- InGaZnO₄ (amorphous, quench rate = 270 K/ps), Ga atom (bonded to 4 O; 3.45 Å from the defect) at an O vacancy holding two H (charge +2; as one H on metal and a hydroxyl; the missing O was bonded to 2 Ga and 1 Zn; nearest metals Ga at 1.8 Å, Zn at 1.9 Å, Ga at 2.4 Å, In at 2.8 Å and Zn at 3.6 Å): r2SCAN (remark: not checked against measurements; a learned potential made the glass; includes a lasting rearrangement of the glass; without the cell's charged background, about 0.2 eV higher per unit of positive charge; with the core hole its sign may differ) Ga 1s binding energy shift without final-state effects, relative to the Ga average in the defect-free film 0.22 eV, initial-state Ga 1s core-level binding energy shift relative to the same atom in the defect-free structure -0.29 eV